Relaxed structures from a DFT study of ZrBr adsorbed on Si-terminated ZrSi2(021) (axes c < a < b)

They can include metastable forms and reference structures, such as a clean host or a free molecule. Learned potentials proposed many of the starting structures, and made any amorphous part.

A slab (BrSi36Zr19), relaxed in rev-vdW-DF2 with the first 30 atoms held:
56
Lattice="9.9472 0 0 -3.7619 9.2084 0 0 0 25" pbc="T T F"
Si 2.498 0.55 6
Si 4.559 3.619 6
Si 6.621 6.689 6
Si 7.399 1.712 6.352
Si -0.487 4.781 6.352
Si 1.575 7.851 6.352
Zr 9.669 0.187 7.045
Zr 1.783 3.256 7.045
Zr 3.845 6.326 7.045
Zr 4.782 1.242 7.301
Zr 6.844 4.311 7.301
Zr -1.041 7.381 7.301
Si -0.833 2.787 7.994
Si 1.229 5.856 7.994
Si 3.291 8.926 7.994
Si 2.007 0.879 8.345
Si 4.068 3.949 8.345
Si 6.13 7.018 8.345
Si 5.917 2.707 9.291
Si -1.969 5.777 9.291
Si 0.093 8.846 9.291
Si 8.756 0.8 9.642
Si 0.871 3.869 9.642
Si 2.932 6.939 9.642
Zr 3.141 2.345 10.335
Zr 5.202 5.414 10.335
Zr -2.683 8.484 10.335
Zr 6.14 0.33 10.591
Zr 8.202 3.4 10.591
Zr 0.316 6.469 10.591
Si 0.509 1.885 11.282
Si 2.583 4.949 11.263
Si 4.642 8.014 11.263
Si 5.384 3.059 11.675
Si -2.496 6.136 11.675
Si -0.414 9.187 11.675
Si 7.217 1.87 12.593
Si -0.702 4.89 12.593
Si 1.428 7.949 12.586
Si 4.29 6.027 12.94
Si 2.254 2.894 12.998
Si -3.527 9.097 12.998
Zr 4.574 1.357 13.675
Zr 6.578 4.49 13.681
Zr -1.227 7.531 13.675
Zr 1.594 5.499 13.773
Zr 3.759 8.723 13.773
Zr -0.391 2.49 13.858
Si 1.832 0.997 14.565
Si 3.89 3.955 14.56
Si 6.057 7.181 14.56
Si 7.025 1.984 14.94
Si -0.88 5.024 14.94
Si 1.333 8.014 14.967
Zr 3.857 6.318 15.739
Br 3.286 6.701 18.157

A slab (BrSi36Zr19), relaxed in rev-vdW-DF2 with the first 30 atoms held:
56
Lattice="9.9472 0 0 -3.7619 9.2084 0 0 0 25" pbc="T T F"
Si 2.498 0.55 6
Si 4.559 3.619 6
Si 6.621 6.689 6
Si 7.399 1.712 6.352
Si -0.487 4.781 6.352
Si 1.575 7.851 6.352
Zr 9.669 0.187 7.045
Zr 1.783 3.256 7.045
Zr 3.845 6.326 7.045
Zr 4.782 1.242 7.301
Zr 6.844 4.311 7.301
Zr -1.041 7.381 7.301
Si -0.833 2.787 7.994
Si 1.229 5.856 7.994
Si 3.291 8.926 7.994
Si 2.007 0.879 8.345
Si 4.068 3.949 8.345
Si 6.13 7.018 8.345
Si 5.917 2.707 9.291
Si -1.969 5.777 9.291
Si 0.093 8.846 9.291
Si 8.756 0.8 9.642
Si 0.871 3.869 9.642
Si 2.932 6.939 9.642
Zr 3.141 2.345 10.335
Zr 5.202 5.414 10.335
Zr -2.683 8.484 10.335
Zr 6.14 0.33 10.591
Zr 8.202 3.4 10.591
Zr 0.316 6.469 10.591
Si 0.521 1.876 11.264
Si 2.584 4.947 11.264
Si 4.627 8.028 11.263
Si 3.327 0.015 11.708
Si 5.368 3.054 11.708
Si -2.466 6.11 11.659
Si 7.183 1.821 12.603
Si -0.618 4.869 12.594
Si 1.392 8.009 12.603
Si 2.232 2.955 12.916
Si 4.354 6.066 12.931
Si -3.607 9.023 12.932
Zr 6.676 4.469 13.655
Zr -1.251 7.476 13.655
Zr 4.519 1.419 13.834
Zr -0.441 2.432 13.775
Zr 1.705 5.627 13.775
Zr 3.723 8.635 13.861
Si 1.716 0.746 14.532
Si 4.082 4.268 14.531
Si 5.955 7.136 14.539
Si 7.042 1.969 14.954
Si -0.743 4.953 14.97
Si 1.2 8.084 14.954
Zr 2.104 3.041 15.619
Br 4.057 1.737 16.84
